We ran SevenNet-l3i5 (machine-learned potential) on L12 Co3Pt and found that its lowest zone-centre optic mode frequency (negative when imaginary) is -57.88 cm⁻¹. We ran DFT-PBEsol on hexagonal Gd2O3 (space group P-3m1) and found that its E_f is -3.56 eV per atom. Experimentally, Gd2O3 (Ia-3) has a formation enthalpy of -1819.6 kJ/mol (298.15 K). When KNaF2 (space group R-3m, #166) ([11-20]–[0001] shear strain: +2.25%) is calculated with HSE06@PBE, the calculated energy band gap is 8.35 eV. When Sr2TiSnO6 (space group I4/m, #87) (uniaxial [100] strain of +1.6%) is calculated with DFT-PBEsol, the lowest zone-centre optic mode frequency (negative when imaginary) is -69.56 cm⁻¹. We ran PET-OMat-S (machine-learned potential) on Ge5SiN8 (space group R-3m) (-0.8% biaxial strain in the (0001) plane) and found that its atomic volume is 9.8 Å3/atom. When Mn3NCl3 (space group Pm-3m, #221) is calculated with PW91+U, the net magnetic moment μ is 2.14 μB per atom. We ran r²SCAN+SOC on CuAu-I-type Ga2AsSb (ε_biax = -1.2% in the (001) plane) and found that its atomic volume is 25.4 Å3/atom. We ran DFT-PBEsol on Ni4GeSi (space group P-6m2) and found that its lattice parameter a is 3.923 Å, its cell length c is 4.968 Å, its crystal density is 8.415 g/cm3, its mean nearest-neighbor separation is 2.324 Å, its shortest Ge nearest-neighbour distance is 2.265 Å and its longest Ge bond length in the first coordination shell is 2.593 Å.